[r2SCAN+rVV10] As(NMe2)3 adsorbed on α-cristobalite SiO2(101) with 4.9 single silanols per nm², coverage 0.61 per nm², intact (remark: this method missed its lab check): Ead (negative values indicate attraction to the surface) = -0.99 eV
[r2SCAN+rVV10] Si2Cl6 adsorbed on hydroxylated α-Al2O3(0001), with 15.3 bridging OH per nm², coverage 0.73 per nm², intact (remark: not checked against measurements; partly dissociated, with a bond stretched by over 18%; a bond of the surface opens): Ead (negative values indicate attraction to the surface) = -0.93 eV
[rev-vdW-DF2//r2SCAN+rVV10] BF3 adsorbed on Si(100)-(2×1), with one Cl on each dimer atom, coverage 0.85 per nm², intact (remark: not checked against measurements): Ead (negative values indicate attraction to the surface) = -0.13 eV
[ωB97M-V//r2SCAN+rVV10] OH adsorbed on amorphous HfO2 with 6.7 OH per nm², coverage 0.84 per nm², intact (remark: not checked against measurements; one small patch, and a learned potential made the glass): Ead (negative values indicate attraction to the surface) = -1.37 eV